According to r2SCAN, Cd1 Cu3 O4 in Pm-3n, no. 223 has an electronic density of states near the Fermi level (within about 0.4 eV) of 0.403 states/eV per atom.
According to LDA, MnV2S2Se2 in C2/m (spins up-up-down) has an electronic density of states near the Fermi level (within about 0.4 eV) of 0.932 states/eV per atom, a spin polarization near E_F of -4.88 % and a largest atomic spin magnetic moment of 1.880 μ_B.
According to r2SCAN, magnetite (triiron tetraoxide) in Fd-3m, no. 227 (under +4.5% shear between [110] and [001]) (remark: doubtful: the cells may be in different spin or electronic states, so their differences needn't come from the stated change) has an electronic density of states near the Fermi level (within about 0.4 eV) of 0.356 states/eV per atom, a spin polarization near E_F of -75.19 % and an E_strain of -0.595 meV per atom.
At the optB88-vdW level, Pd6AuCu2Sn3 in Pmmm (-2.25% biaxial strain in the (010) plane, other dimensions held) shows an electronic density of states near the Fermi level (within about 0.4 eV) of 0.435 states/eV per atom.
According to TASK, Ag1 Cu1 Pd4 Sn2 in P4/nmm, no. 129 has an electronic density of states near the Fermi level (within about 0.4 eV) of 0.358 states/eV per atom.
According to OFR2, Cu1 In2 Mn1 S4 in Pmm2, no. 25 has an electronic density of states near the Fermi level (within about 0.4 eV) of 0.388 states/eV per atom, a spin polarization near E_F of -61.49 % and a largest atomic spin magnetic moment of 3.968 μ_B.
According to r2SCAN, Fe1 Mn1 Ni1 Pt1 in Pmmm, no. 47 has an electronic density of states near the Fermi level (within about 0.4 eV) of 0.625 states/eV per atom and a largest atomic spin magnetic moment of 3.644 μ_B.
According to LDA, Sb4SeS in P-3m1 (on the lattice of Bi4SeS) has an electronic density of states near the Fermi level (within about 0.4 eV) of 0.532 states/eV per atom.
According to PBEsol, Au2 Co7 Y3 in R-3m, no. 166 has an electronic density of states near the Fermi level (within about 0.4 eV) of 1.171 states/eV per atom, a spin polarization near E_F of -54.28 % and a largest atomic spin magnetic moment of 1.268 μ_B.
According to r2SCAN, Al5 Cd1 in Pmma, no. 51 (with the lattice vectors of Al5Zn) has an electronic density of states near the Fermi level (within about 0.4 eV) of 0.335 states/eV per atom.
According to HSEsol, Co4 Fe1 Pt6 Rh1 in Pmm2, no. 25 has an electronic density of states near the Fermi level (within about 0.4 eV) of 0.468 states/eV per atom, a spin polarization near E_F of -35.88 % and a largest atomic spin magnetic moment of 3.569 μ_B.
According to LDA, Cd2HfZrN4 in Imma (Imma order with 62% unlike pairs) has an electronic density of states near the Fermi level (within about 0.4 eV) of 0.121 states/eV per atom.